DFT results

| Compound | Space group | Theory | Δn | Real part of the refractive index | experimental value |
|---|---|---|---|---|---|
| 2H-CdI₂ | No. 164 | r2SCAN, of the electrons alone, at long wavelengths | 0.203 | 2.176 | CdI2 (phase not stated): size of the birefringence 0.2 (single crystal, at 650 nm, approximate, uniaxial negative), refractive index 2.7 (at 600 nm) |